{"formula": "gas-phase reaction BH3(py) → BH3 + pyridine", "case": "py: pyridine", "xc": "ωB97M-V//PBE0-D3(BJ)", "remark": "this method missed its lab check", "Gibbs energy change on reaction at 700 K and 1 bar [kJ/mol]": 33}
{"formula": "reaction Al(C2H5)3* → Al(C2H5)2* + C2H5* on Al-terminated γ-TiAl(110) precovered with 6.6 C2H5 per nm²", "case": "1.37 nm² cell", "xc": "r²SCAN+rVV10//rev-vdW-DF2", "remark": "the same calculation in rev-vdW-DF2 missed its lab check on clean surfaces' barriers; the surface itself rearranges; an adsorbed state may be short-lived; the barrier may be too high, as the path starts above the reactants' lowest state; the saddle has no imaginary mode on a rigid slab; the layer rearranges into a higher form than its reference, and a lower one may exist; may include a further rebuilding of the surface; the slab's lower magnetic state isn't used", "activation energy from the adsorbed reactant [eV]": 2.86}
{"formula": "the reaction Sc(MeCp)3* → Sc(MeCp)2* + (MeCp)* on Al/Sc-terminated Al3Sc(111) precovered with 3.4 C2H5 per nm²", "case": "2.03 nm² cell", "xc": "r²SCAN+rVV10//rev-vdW-DF2", "remark": "the same calculation in rev-vdW-DF2 missed its lab check on clean surfaces' barriers; the barrier may be too high, as the path starts above the reactants' lowest state; only an estimate, as no saddle converged", "transition-state energy referenced to the vapour-phase reactant [eV]": 0.66}
{"formula": "P vacancy near the interface between Al2O3 and In-terminated InP(001)", "case": "4.9 Å into the InP from interface 2, the lower cation-terminated (001) face of InP against Al2O3, at a site bonded to 4 In", "xc": "HISS", "remark": "one site in one model; shallow levels aren't counted", "stable defect charge at E_F − E_V = 0, with E_V that of InP [e]": 3, "equilibrium charge state with E_F at the conduction band edge of InP [e]": -1}
{"formula": "α-cristobalite SiO2(101) slab bearing 4.9 single silanols (≡Si-OH) per square nanometer of surface", "case": "band of the O-H stretch of weakly hydrogen-bonded OH bonded to Si (2 modes per cell) at the reacting site after the step O-H* + SiMe3(NMe2) → O-SiMe3* + HNMe2, 1.6 nm² cell", "xc": "r²SCAN+rVV10", "remark": "such values missed their lab check in r2SCAN+rVV10; the product may have lower forms", "lowest harmonic frequency in the band [cm-1]": 3772, "harmonic wavenumber of the highest mode in the band [cm-1]": 3781, "harmonic vibrational frequency for an electric field normal to the surface [cm-1]": 3772, "harmonic wavenumber for an electric field parallel to the surface [cm-1]": 3777}
{"formula": "short-circuited IrO2(100)/Pca2_1-Hf0.5Zr0.5O2(001)/IrO2(100) heterostructure with each electrode terminated by its O plane", "case": "8 cation planes thick, ordered alloy, rutile IrO2 strained to fit the film, abrupt single-domain model, polarization counted from cubic fluorite, with 1/2 O added for each outermost cation at its top interface, polarized toward the top interface, reached by spontaneous reversal from the opposite polarity, planes counted from the interface that the polarization points away from", "xc": "r²SCAN+rVV10", "remark": "not checked against measurements", "average cation charge from Bader analysis in cation layer 1 [e]": 2.65, "average cation charge from Bader analysis in cation layer 2 [e]": 2.67, "average cation charge from Bader analysis in cation layer 3 [e]": 2.67, "average cation charge from Bader analysis in cation layer 4 [e]": 2.67, "average cation charge from Bader analysis in cation layer 5 [e]": 2.67, "average cation charge from Bader analysis in cation layer 6 [e]": 2.67}
{"formula": "non-crystalline In-Zn oxide of metal composition In:Zn = 5:1", "case": "O atom (of those within 4 Å) whose 1s level changes most at an O vacancy holding one H (charge +1)", "xc": "r2SCAN", "remark": "such values missed their lab check; a learned potential made the glass; some sites include a lasting rearrangement of the glass", "average magnitude of C_Q = e²qQ/h for ¹⁷O across 21 sites [MHz]": 2.90, "¹⁷O NMR quadrupolar coupling magnitude abs(C_Q), lowest of 21 sites [MHz]": 1.17, "upper end of the range of ¹⁷O C_Q magnitudes across 21 sites [MHz]": 5.74, "1σ scatter of absolute ¹⁷O C_Q values over 21 sites [MHz]": 1.40, "mean magnitude of the ¹⁷O quadrupolar coupling constant C_Q over the 8 sites coordinated by 3 In and 1 Zn [MHz]": 3.17, "average absolute quadrupolar coupling constant C_Q of O-17, 9 sites bonded to 4 In [MHz]": 1.95}
{"formula": "bare W(110)", "case": "band of the antisymmetric Mo-C stretch of C bonded to Mo and O (mixed with the skeletal bend at C bonded to Mo and O; 2 modes per cell) at the reacting site after the step Mo(CO)6 → Mo(CO)5* + CO*, 1.1 nm² cell", "xc": "r²SCAN+rVV10", "remark": "such values missed their lab check in r2SCAN+rVV10; the product may have lower forms", "lowest harmonic frequency in the band [cm-1]": 385, "harmonic wavenumber of the highest mode in the band [cm-1]": 395}
{"formula": "reaction Ti(N(CH3)2)2Cl2* + SiH3* → Ti(N(CH3)2)2Cl* + SiH3Cl* on Si-terminated C49-TiSi2(021) (axes a < c < b)", "xc": "r²SCAN+rVV10//rev-vdW-DF2", "remark": "the same calculation in rev-vdW-DF2 missed its lab check", "activation energy E_a (reference: reactants adsorbed separately) [eV]": 1.13}
{"formula": "NH3-assisted Ge-Si hydrolysis step in aqueous etching of SiGe (modeled by the GeH2(OH)-SiH3 cluster)", "case": "3 further explicit waters, etchant at 1 mol/L, direct path with no adduct", "xc": "LC-ωPBE-D3(BJ)/SMD//B3LYP-D4", "remark": "this method missed its lab check; the change with temperature is unreliable; ωB97M-V's barriers for Ge and SiGe are far above those from measured etch rates", "log10 of the reaction rate per bond in 1/s from the Eyring equation at 80 °C with 1 M etchant": -8.8}
{"formula": "amorphous In-Zn oxide (In:Zn = 2:1)", "case": "O atom (bonded to 4 In; 3.41 Å from the defect) at an O vacancy holding two H (charge 0; as two H on metals; the missing O was bonded to 1 In and 2 Zn; nearest metals Zn at 2.0 Å, In at 2.1 Å, Zn at 2.3 Å, In at 3.4 Å and In at 3.4 Å)", "xc": "HSE06 on r²SCAN geometries", "remark": "such values missed their lab check; a learned potential made the glass; the sign means little, as η is near 1", "¹⁷O quadrupolar coupling constant C_Q [MHz]": -2.63}
{"formula": "HfZrO4", "sg": "P21", "case": "hafnium-site rhenium (Re_Hf), an ordered alloy", "xc": "r2SCAN", "rhenium Bader net charge at a total defect charge of -5 [e]": 0.48}
{"formula": "ZrSi2", "sg": "Cmcm", "case": "free-standing 1.91 nm thick (110) film, 32 atomic layers, both faces Si-terminated and cut 0.37 Å above the next Si layer, 300 K, current along [1-10]", "xc": "PBEsol on rescaled r²SCAN geometries", "remark": "not checked against measurements", "conductance per unit width in the ballistic limit (Fermi energy shifted by -0.2 eV) [G₀/nm]": 3.35, "conductance per unit width in the ballistic limit (Fermi energy shifted by -0.1 eV) [G₀/nm]": 4.16, "conductance per unit width in the ballistic limit (Fermi energy shifted by +0.1 eV) [G₀/nm]": 3.75, "conductance per unit width in the ballistic limit (Fermi energy shifted by +0.2 eV) [G₀/nm]": 4.11}
{"formula": "pristine monoclinic HfO2(001)", "case": "O atom (bonded to H and C, and to Hf of the surface; donating an H bond to O) of intact adsorbed iPrOH, coverage 0.95 per nm²", "xc": "r²SCAN ΔSCF on r²SCAN+rVV10 geometries", "remark": "not checked against measurements; the surface is metastable, as it has a lower form; at best metastable, as a reacted form is lower; a bond of the surface opens", "ΔE_B O 1s vs. gas-phase iPrOH O bonded to H and C [eV]": 0.36, "initial-state part of the O 1s shift (relative to O bonded to H and C in gaseous iPrOH) [eV]": 2.54, "final-state (screening) part of the O 1s shift (relative to O bonded to H and C in gaseous iPrOH) [eV]": -2.18}
{"formula": "LuAlSi", "sg": "Cmcm", "case": "averaged over orientations, single crystal with fully diffuse surfaces", "xc": "PBEsol + a Boltzmann size-effect model", "remark": "not checked against measurements; its bulk resistivity comes from a calculation that missed its lab check", "electrical resistivity at T = 295 K for a square cross-section interconnect line with 5 nm width [micro-ohm cm]": 59.9, "electrical resistivity at T = 295 K for a square cross-section interconnect line with 10 nm width [micro-ohm cm]": 38.5, "electrical resistivity at T = 295 K for a square cross-section interconnect line with 20 nm width [micro-ohm cm]": 27.7, "electrical resistivity at T = 295 K for a square cross-section interconnect line with 50 nm width [micro-ohm cm]": 21.2}
{"formula": "reaction Al(CH3CH(CH2)CH3)2(iPr-amd)* → Al(CH3CH(CH2)CH3)2* + iPr-amd* on Al-terminated Ni2Al3(10-11)", "case": "iPr-amd: N,N'-diisopropylacetamidinate", "xc": "harmonic transition-state theory on RPBE//rev-vdW-DF2", "remark": "the barrier may be far too high, as the path may not begin at the reactant's lowest pose; the reactant is unbound in this method, so this means little", "log10(k_f/s⁻¹) at 200 °C": 10.9, "log10(k_f/s⁻¹) at 300 °C": 11.5, "log10(k_f/s⁻¹) at 400 °C": 11.9}
{"formula": "alpha-Al2O3", "sg": "R-3c", "case": "aluminum-site manganese (Mn_Al), charge -1, spin 5/2, about C3 symmetry, nucleus: Mn with 6 O at 1.99 to 2.21 Å, part of the defect and with the most spin", "xc": "HSE06", "remark": "transition-metal guests' couplings missed their lab check; the orbital term is left out, and may be large", "smallest-magnitude principal value of the ⁵⁵Mn hyperfine tensor [MHz]": -146, "intermediate-magnitude principal value of the ⁵⁵Mn hyperfine tensor [MHz]": -146, "largest-magnitude principal value of the ⁵⁵Mn hyperfine tensor [MHz]": -150, "contact hyperfine coupling of manganese-55 arising from core spin polarization [MHz]": -232}
{"formula": "gaseous SiCpCl3", "case": "name: trichloro(cyclopentadienyl)silane", "xc": "CCSD(T)//ωB97X-D3(BJ)", "remark": "not checked against measurements", "vertical IE [eV]": 8.98, "adiabatic ionisation potential (AIP) [eV]": 8.61, "electron affinity E(optimized neutral) − E(optimized anion) [eV]": 0.34, "vertical photodetachment energy of the anion [eV]": 2.46}
{"formula": "Si0.5Ge0.5 (100) (2×1) dimer-reconstructed surface, one H per dimer atom, with 0.8 extra O/nm²", "case": "recoil ejection of SiHO from the surface, kick along the outward normal to the group SiHO as a whole with ligands that it shared with its neighbours, which has 1 Si-Si, 1 Si-Ge and 1 O-Si bonds to the surface and whose Si lies 1.38 Å below the highest atom, 1.22 nm² cell at 0 K, one trajectory after a recoil of 10.59 eV", "xc": "r²SCAN molecular dynamics", "magnetic moment summed over the atomic spheres of the SiHO at 8.12 fs [Bohr magnetons]": 0.00, "magnetic moment summed over the atomic spheres of the SiHO at 17.01 fs [Bohr magnetons]": 0.00, "magnetic moment summed over the atomic spheres of the SiHO at 27.51 fs [Bohr magnetons]": 0.00, "magnetic moment summed over the atomic spheres of the SiHO at 41.01 fs [Bohr magnetons]": 0.02, "magnetic moment summed over the atomic spheres of the SiHO at 54.51 fs [Bohr magnetons]": 0.00, "magnetic moment summed over the atomic spheres of the SiHO at 71.01 fs [Bohr magnetons]": 0.00}
{"formula": "gaseous AsOI2", "case": "name: diiodooxoarsenic", "xc": "binary-encounter-Bethe (BEB) theory on G0W0 levels//ωB97X-D3(BJ)", "remark": "this method missed its lab check", "maximum total electron ionization cross section σ_max [Å²]": 15.7}
{"formula": "reaction MoH2Cp2* → MoH2(Cp)* + (Cp)* on Mo(321) precovered with 1.8 (Cp) per nm²", "case": "1.67 nm² cell", "xc": "optB88-vdW//rev-vdW-DF2", "remark": "the same calculation in rev-vdW-DF2 missed its lab check on clean surfaces' barriers; the barrier may be far too high, as the path may not begin at the reactant's lowest pose; any barrier to entering the layer is left out", "transition-state energy referenced to the vapour-phase reactant [eV]": -2.68}
{"formula": "amorphous InGaZnO4 slab bearing 6.9 OH per square nanometer of surface", "case": "loss peak (mostly the antisymmetric deformation of CH3 bonded to Ga) in the infrared difference spectrum (after less before, reacting groups only, field normal to the surface, 20 cm-1 line width) of the step O-GaMe2* + H2O → O-GaMe(OH)* + CH4 (earlier: GaMe3 binds at O-H and loses Me as CH4), 1.2 nm² cell", "xc": "r²SCAN+rVV10", "remark": "such values missed their lab check in r2SCAN+rVV10; one small patch, and a learned potential made the glass; the product may have lower forms", "harmonic vibrational wavenumber ν̃ [cm-1]": 1447}
{"formula": "a Ga vacancy near the interface of SiO2 on the polar faces of Al0.25Ga0.75N", "case": "1.2 Å into the Al0.25Ga0.75N from interface 2, the N face, (000-1), of Al0.25Ga0.75N against SiO2, at a site bonded to 4 N", "xc": "HISS", "remark": "one site in one model; includes a wider rearrangement of the stack; not converged with the cell's size; the same calculation in HSE06 missed its lab check", "ε(+2/+1) − E_VBM, Al0.25Ga0.75N [eV]": 2.19}
{"formula": "glassy Ga2O3", "case": "O atom (of a hydroxyl; neighbours Ga at 1.96 Å (which has 5 O), Ga at 2.05 Å (6 O), Ga at 2.14 Å (5 O); H at 0.992 Å; 0.99 Å from the defect) at interstitial H (charge +1; as a hydroxyl; nearest metals Ga at 2.4 Å, Ga at 2.4 Å, Ga at 2.5 Å, Ga at 2.5 Å and Ga at 2.6 Å), 1 eV broadening, energy scale calibrated to ZnO's measured peak", "xc": "r²SCAN with half a core hole", "remark": "such values missed their lab check; a learned potential made the glass", "O K-edge onset energy (σ = 0.25 Mb) [eV]": 534.47, "spectral centroid E_c of the oxygen K-edge absorption in the range 528 to 548 eV [eV]": 540.78, "position of the 1st of 3 absorption peaks at the O K edge [eV]": 536.1, "O K-edge absorption peak energy (2nd of 3 peaks) [eV]": 541.3, "energy of the 3rd of 3 peaks in the O K-edge XAS spectrum [eV]": 544.5}
{"formula": "amorphous multicomponent oxide with In, Ga and Zn cations in a mole ratio of 10:1:1", "case": "O atom (bonded to 2 In and 1 Ga; 2.87 Å from the defect) at an O vacancy holding one H (charge +1; as H on metal; the missing O was bonded to 2 Ga and 1 Zn; nearest metals Ga at 1.8 Å, Zn at 1.9 Å, Ga at 2.8 Å, Ga at 3.2 Å and In at 3.5 Å)", "xc": "HSE06 on r²SCAN geometries", "remark": "such values missed their lab check; a learned potential made the glass", "¹⁷O quadrupolar coupling constant C_Q [MHz]": 5.00}
{"formula": "Al(CH3CH(CH2)CH3)2(hfac) adsorbed on Al/Cu-terminated θ-CuAl2(101)", "case": "hfac: hexafluoroacetylacetonate", "xc": "detailed balance with unit sticking on r²SCAN+rVV10//rev-vdW-DF2", "remark": "the same calculation in rev-vdW-DF2 missed its lab check on binding energies; the surface itself rearranges", "log10(k_d/s⁻¹) for desorption at 200 °C": -2.1, "log10(k_d/s⁻¹) for desorption at 300 °C": 1.8, "log10(k_d/s⁻¹) for desorption at 400 °C": 4.5}
{"formula": "diamond-cubic Ge", "case": "manganese in an interstitial position (Mn_i), at the measured lattice, charge +2, spin 5/2, about Td symmetry, nucleus: Ge with 4 Ge at 2.45 to 2.52 Å and 1 Mn at 2.58 Å, 2.58 Å from the atom with the most spin, mean of 4 alike", "xc": "r²SCAN on HSE06 geometries", "remark": "the isotropic part lacks core polarization", "⁷³Ge isotropic HF parameter a [MHz]": 0.20, "anisotropic ⁷³Ge hyperfine coupling constant b (A∥ = a + 2b) [MHz]": 0.58}
{"formula": "hexagonal La2O3", "case": "germanium–germanium complex (Ge_La–Ge_La), charge +1, spin 1/2, about C1 symmetry, nucleus: O with 1 Ge at 1.80 Å and 3 La at 2.52 to 2.72 Å, 1.8 Å from the atom with the most spin, mean of 2 alike", "xc": "r²SCAN on HSE06 geometries", "remark": "this charge is never the stable one; in a test radical the isotropic part was over 25% off the all-electron value", "¹⁷O A_iso [MHz]": -43.8, "anisotropic part b of the ¹⁷O hyperfine interaction (A∥ = a_iso + 2b) [MHz]": -16.7}
{"formula": "HCHO* → HCO* + H* on Rh(111) already carrying 3.0 × 10¹⁴ PF3/cm²", "case": "1.01 nm² cell", "xc": "harmonic transition-state theory on RPBE//rev-vdW-DF2", "remark": "any barrier to entering the layer is left out", "log10 of the reactive sticking probability at 300 °C, assuming no blocking by the layer": -3.0}
{"formula": "bilayer of GaSe-type GaInSe2 (Se-Ga-In-Se from the bottom) on ZrSe2 in AbC BccB stacking", "case": "sites lettered from the bottom, anions in capitals, strained to a common lattice", "xc": "HSE06-D3(BJ) on r²SCAN+rVV10 geometries", "remark": "not checked against measurements", "change in electrostatic potential from the bottom vacuum to the top vacuum [mV]": -295.4}
{"formula": "clean 2×1-reconstructed Si(001) surface", "case": "band of the As-H stretch of AsH2 bonded to Si (the lower in wavenumber of 2 such; one mode per cell) at the reacting site after the step AsH3(g) → AsH2* + H* (at the two atoms of one dimer (bare Si and bare Sn)), 2.4 nm² cell", "xc": "r²SCAN+rVV10", "remark": "not checked against measurements; the product may have lower forms", "IR intensity per cell with the field normal to the surface [km/mol]": 0.3}
{"formula": "Si dangling bond (backed by two Si and one O) with added F near the interface of Al-doped HfO2/SiO2 on Si(001)", "case": "0.6 Å into the Si from interface 1, the upper (001) face of Si against SiO2", "xc": "HISS", "remark": "one site in one model; the site was built around H, so may be tight; a lower structure may be missing; not checked against measurements", "defect passivation energy with chemical potentials set by F2 molecules (Fermi energy at Si midgap, negative if exothermic) [eV]": -5.63, "energy of the passivation reaction consuming HF and liberating 1/2 H2, for a Fermi level in the middle of the Si gap (negative values exothermic) [eV]": -2.59}